DFT results

At the r2SCAN with HSE06 band edges level, crystalline Au3Ti/a-Al2O3 (remark: a learned potential made the glass; doubtful) shows a ΦBp of 3.973 eV. According to r2SCAN with HSE06 band edges, iridium oxide in contact with zinc telluride (110) (remark: this method failed a lab check: a barrier's change between two contacts on one III–V crystal; this method failed a lab check: a barrier's change between two nitrides or other such compounds on Si or Ge) has a ΦBn of 1.72 eV and a ΦBp of 0.24 eV. According to r2SCAN+rVV10, magnesium fluoride (100) covered by ruthenium(0001) has an interface distance d_int of 2.37 Å. At the r2SCAN+rVV10 with HSE06 band edges level, F-43m SiGe(110) on Pnnm RuAs2(010) shows a VBO (SiGe relative to RuAs2) of 0.87 eV and a CBO (SiGe relative to RuAs2) of 0.88 eV. At the r2SCAN+rVV10 level, Fe(110) on ZrSiO4(101) (zircon structure) shows an interface distance d_int of 2.06 Å. According to r2SCAN+rVV10, niobium pentoxide (110) covered by palladium(111) (remark: this method failed a lab check: a work of adhesion's change between two substrates) has an ideal work of separation (W_sep) of 1.15 J/m², a Wad (capped at 2γ_metal) of 1.15 J/m² and a wetting angle of 113 °. At the r2SCAN+rVV10 level, a tetragonal ditungsten boride (211)/monoclinic neodymium disulfide (100) junction (remark: this method failed a lab check: work of separation) shows a separation work of 1.97 J/m². According to r2SCAN+rVV10 with HSE06 band edges, Rh(001) on LiF(110) (rock salt structure) has a ΦBn of 6.18 eV. According to r2SCAN+rVV10, a rutile iridium oxide (100)/hexagonal Ti2GaC(10-10) junction has a separation work of 4.20 J/m², a minimum interfacial distance of 1.87 Å and a contact potential Vc of 1.98 eV. According to r2SCAN+rVV10, a tetragonal zirconium silicon selenide (001)/rock-salt nickel oxide (100) junction has a minimum interfacial distance of 3.01 Å and an interface dipole potential step ΔV of 0.22 eV. According to r2SCAN+rVV10, Fe(110) on LiNbO3(11−20) (lithium niobate structure) has an interface distance d_int of 1.35 Å. At the r2SCAN+rVV10 level, a D03 LaMg3(100)/skutterudite iridium triarsenide (100) junction (remark: this method failed a lab check: work of separation) shows a separation work of 2.86 J/m². According to r2SCAN+rVV10 with HSE06 band edges, the zinc-blende zinc telluride (110)/tetragonal silver gallium sulfide (101) heterojunction has a VBO (ZnTe relative to AgGaS2) of 0.64 eV and a CBO (ZnTe relative to AgGaS2) of 0.40 eV. At the r2SCAN+rVV10 with HSE06 band edges level, a tetragonal CuMnAs(001) contact to tetragonal Si3Ge(110) [diamond structure (100)] (remark: this method failed a lab check: a barrier's change between two metals on one substrate) shows a ΦBn of 0.62 eV and a ΦBp of 0.21 eV. According to r2SCAN with hybrid band edges, a-Lu0.5Sr0.5O0.91N0.23 deposited on 4H-SiC (remark: a learned potential made the glass) has a valence band offset (barrier for holes) of 0.00 eV. According to r2SCAN+rVV10, a trigonal zirconium ditelluride (0001)/trigonal lanthanum oxide (0001) junction has a minimum interfacial distance of 3.53 Å and an interface dipole potential step ΔV of 0.03 eV. At the r2SCAN+rVV10 with HSE06 band edges level, an anti-ThCr2Si2-type Gd2BiO2(101) contact to orthorhombic BaPdS2(010) (remark: this method failed a lab check: a barrier's change between two metals on one substrate; 4f levels left out) shows a ΦBn of 0.10 eV and a ΦBp of 1.10 eV. According to r2SCAN, VZn3 on 3C-SiC(001) has a specific interfacial energy of 2.16 J/m². According to HSE06 with r2SCAN's spin-orbit shift, monolayer phosphorene stacked on monolayer PbFI has a theoretical band gap of PbFI of 2.774 eV and a theoretical band gap of phosphorene of 1.554 eV. At the r2SCAN+rVV10 level, a cubic beryllium sulfide (110)/titanium dioxide (100) [P42/mnm] junction shows a separation work of 0.32 J/m², a minimum interfacial distance of 1.59 Å and an interface dipole potential step ΔV of 0.30 eV. At the r2SCAN level, crystalline Zn3Ni on amorphous HfO2 with 2 O/nm² between them (remark: a learned potential made the glass; this method failed its lab check) shows an effective work function of 4.401 eV. According to r2SCAN+rVV10 with HSE06 band edges, a monoclinic Nb6C5(110) contact to orthorhombic tantalum(V) nitride (001) (remark: this method failed a lab check: a barrier's change between two metals on one substrate) has a ΦBn of 0.19 eV and a ΦBp of 2.05 eV. At the r2SCAN+rVV10 level, a C40 tantalum digermanide (0001)/hexagonal chromium aluminum carbide (0001) junction shows a separation work of 5.21 J/m², a minimum interfacial distance of 2.51 Å and a contact potential Vc of -0.22 eV. At the r2SCAN with HSE06 band edges level, ScGe on 4H-SiC(000-1) (remark: this method failed its lab check) shows a ΦBn of 1.55 eV and a ΦBp of 1.59 eV. According to r2SCAN+rVV10, Fm-3m LaBi(100) on C2/c Y2GeO5(10-1) (remark: this method failed a lab check: work of separation) has a separation work of 1.27 J/m². According to r2SCAN+rVV10, monolayer tin monosulfide stacked on monolayer ZnPS3 has an interlayer binding energy of 15.31 meV Å⁻², a vertical distance between the layers of 3.438 Å and a potential step due to the interface dipole of 0.077 eV. At the r2SCAN+rVV10 with HSE06 band edges level, the ferroelectric orthorhombic zirconia(210)/loellingite iron diarsenide (010) heterojunction shows a VBO (ZrO2 relative to FeAs2) of -2.02 eV and a CBO (ZrO2 relative to FeAs2) of 2.15 eV. According to r2SCAN+rVV10 with HSE06 band edges, the tetragonal silver aluminum selenide (103)/tetragonal silver indium sulfide (103) heterojunction, lattice match 4 (remark: not checked against measurements) has a VBO (AgAlSe2 relative to AgInS2) of 0.06 eV and a CBO (AgAlSe2 relative to AgInS2) of 0.92 eV. At the r2SCAN+rVV10 with HSE06 band edges level, a marcasite-type copper diselenide (010) contact to rhombohedral KLaO2(10-14) (remark: this method failed a lab check: a barrier's change between two metals on one substrate) shows a ΦBn of 3.44 eV and a ΦBp of 1.69 eV. According to r2SCAN+rVV10, a hexagonal AuSn(0001)/cubic xenon(111) junction has a minimum interfacial distance of 3.79 Å and an interface dipole potential step ΔV of 0.51 eV. At the r2SCAN level, Ru3Nb/a-SiO2 (remark: a learned potential made the glass) shows an effective work function of 4.210 eV, a work function of the metal surface exposed by separating the interface of 4.340 eV and a work of adhesion Wad for rigid separation of 1.019 J/m². According to r2SCAN+rVV10, a tetragonal zirconia(001)/orthorhombic Ca3VN3(100) junction has a separation work of 1.53 J/m², a minimum interfacial distance of 2.05 Å and an interface dipole potential step ΔV of 1.80 eV.